Cs₂Pd₃US₆ (Fmmm)
functional: r2SCAN+rVV10
C11: 68.5 GPa
C12: 17.2 GPa
C13: 36.2 GPa
C22: 39.4 GPa
C23: 19.7 GPa
C33: 66.1 GPa

Pt₆ZnGa₈ (R3̄)
functional: r2SCAN meta-GGA
C15: -8.5 GPa

C₃H₇O₂N (P1̄)
functional: r2SCAN+rVV10
C45: 1.7 GPa
C46: -0.6 GPa
C56: 0.0 GPa

CeRuB₂ (Pnma)
functional: r2SCAN meta-GGA
C11: 290 GPa
C12: 84.7 GPa
C13: 188 GPa
C22: 361 GPa
C23: 128 GPa
C33: 256 GPa

CaNiGa₂ (Cmcm)
functional: r2SCAN meta-GGA
C44: 33.8 GPa
C55: 66.8 GPa
C66: 31.2 GPa

RbCuO (I4/mmm)
functional: r2SCAN meta-GGA
C11: 52.3 GPa
C12: 23.5 GPa
C13: 16.8 GPa
C33: 58.9 GPa
C44: 6.9 GPa
C66: 19.0 GPa

Na17Ba14CaN6 (P-1)
functional: r2SCAN meta-GGA
C45: 0.1 GPa
C46: 0.1 GPa
C56: 0.3 GPa

SrAgCrTe₃ (P2₁/m)
functional: r2SCAN+rVV10
C44: 23.5 GPa
C55: 13.3 GPa
C66: 36.6 GPa
C15: -7.6 GPa
C25: -3.8 GPa
C35: 7.8 GPa